Computed values

compound; symmetry; system; theory; result
C16H28CuN2O2; C2/c; -0.75% biaxial strain in the (100) plane; HSE06+D3; calculated band-gap energy 2.9 eV
Sc3CoGa3Ge2; P-62m, no. 189; +0.75% uniaxial strain along [1-100]; HSE12s; volume per atom 17 Å^3/atom
LiAgSn2Te2F2; P-4m2, no. 115; -; PBEsol; volume per atom 21 Å^3/atom
Pt2Pd5; C2/m, no. 12; -1% biaxial strain in the (001) plane; SevenNet-l3i5 (machine-learned potential); volume per atom 15 Å^3/atom